Within transition-state theory on HSE06-D3(BJ)//r2SCAN+rVV10, the reaction O-Co(iPr-amd)* + H2O + H2O → O-Co(OH)* + HiPr-amd + H2O (co-reactant's ligand exchange; following O-H* + Co(iPr-amd)2 → O-Co(iPr-amd)* + HiPr-amd; the grafted Co is bonded to one O and one OH of the surface; iPr-amd = N,N'-diisopropylacetamidinato) on silanol-terminated SiO2(101) in the α-cristobalite structure, α_OH = 4.9 OH/nm² (single silanols only) (1.63 nm² cell) (remark: r2SCAN+rVV10 missed its lab check on barriers; the products lie above the transition state; the reference surface isn't in its lowest form; the reference surface relaxed to a lower form) is found to have a common logarithm of the rate constant in s⁻¹ for the adsorbed reactant to cross the barrier at 100 °C of 10.1, a common logarithm of the rate constant in s⁻¹ for the adsorbed reactant to cross the barrier at 200 °C of 10.5, a common logarithm of the rate constant in s⁻¹ for the adsorbed reactant to cross the barrier at 300 °C of 10.7 and a common logarithm of the rate constant in s⁻¹ for the adsorbed reactant to cross the barrier at 400 °C of 10.9.